First-principles data

Within r2SCAN meta-GGA, Ba2SrO3 [Cmcm] (at 6 GPa) is found to have a volume of 18.1 Å³ per atom.